First-principles data

clean Cu(111) surface, surface Cu atom (bonded to 9 Cu, and to N of the adsorbate; 0.2 Å above the adsorbate-free surface's top heavy atom) beside intact adsorbed imidazole, areal coverage of 1.14 per square nanometer by RPBE ΔSCF on r2SCAN+rVV10 geometries (remark: its lab check passed, but had no case like this) => EB(Cu 2p3/2) (EF = 0, calibrated to one experimental line) 932.58 eV, binding energy offset of the copper 2p3/2 photoemission peak from the substrate's own peak -0.23 eV